| compound | symmetry | system | theory | remark | surface energy [J/m2] |
|---|---|---|---|---|---|
| Mg3PdAu | Cmcm | (001) surface, 9.4 Å film | HSE06 hybrid DFT | doubtful: it includes the strain energy of another functional's geometry | 0.96 |
| Mg2NiSi | P63/mmc | (11-20) surface, 6.1 Å film | DFT-LDA | doubtful: it includes the strain energy of another functional's geometry | 1.22 |
| Rb$_{2}$CdO$_{2}$ (001) surface | Pbcn, orthorhombic | 6.3 Å film | PBEsol+D3 | doubtful: it includes the strain energy of another functional's geometry | 0.49 |
| ScAl$_{2}$ (10$\bar{1}$0) surface | P6$_{3}$/mmc, hexagonal | 4.6 Å film | HISS | doubtful: it includes the strain energy of another functional's geometry | 1.39 |
| MnPdS$_{2}$ (11$\bar{2}$0) surface | R$\bar{3}$m, rhombohedral | 9.3 Å film | vdW-DF2 | doubtful: it includes the strain energy of another functional's geometry | 0.54 |
| MgZn$_{2}$S$_{2}$Te (100) surface | Imm2, orthorhombic | 8.0 Å film | r2SCAN+D4 | - | 0.45 |
| BaSr$_{2}$Ca$_{4}$ (11$\bar{2}$0) surface | P3m1, trigonal | 8.0 Å film | r2SCAN meta-GGA | - | 0.44 |
| KEuPdO3 | C2/m | (100) surface, 6.3 Å film | DFT (PBEsol) | - | 0.60 |